DFT results

SrMgSe2 (R-3m) | DFT-LDA | min. optical phonon freq. at Γ (imag. as negative) 123.2 cm^-1
BaCaOS (P63mc) | r²SCAN+D3(BJ)-ATM | min. optical phonon freq. at Γ (imag. as negative) 50.79 cm^-1 | orientationally averaged electronic relative permittivity εr,∞ 3.687 | long-wavelength index of refraction (isotropic average) 1.920 | refractive index difference ne − no -0.009
Ta2CrRu (Fm-3m) | GAM | min. optical phonon freq. at Γ (imag. as negative) 174.8 cm^-1
NiAs-type NbS (P63/mmc), -3% biaxial strain in the (10-10) plane | hybrid DFT (HSE06) | min. optical phonon freq. at Γ (imag. as negative) 160.7 cm^-1
BaCdAu2Zn (F222) | DFT (r2SCAN) | min. optical phonon freq. at Γ (imag. as negative) 46.40 cm^-1
ScZr2MgN (P4/mmm), +1.6% biaxial strain in the (001) plane | PET-OMat-S (machine-learned potential) | min. optical phonon freq. at Γ (imag. as negative) 170.2 cm^-1
ordered Mg0.5Zn0.5S0.75Te0.25 (Amm2), -1.2% uniaxial strain along [010] | DFT (r2SCAN) | min. optical phonon freq. at Γ (imag. as negative) 51.92 cm^-1 | orientationally averaged electronic relative permittivity εr,∞ 5.057 | long-wavelength index of refraction (isotropic average) 2.249
TaAu (P4/mmm) | DFT-LDA | min. optical phonon freq. at Γ (imag. as negative) 109.5 cm^-1